compound  system  method  remark  segregation energy from the same sort of site in bulk CuAl2 (negative if bound) (most stable site) [eV]
Co substituting for Al at the Σ5 (310)[001] symmetric tilt grain boundary in θ-CuAl2  1.1 solute atoms per nm²  PBEsol  not checked against measurements; may include another fault beside the boundary  -1.08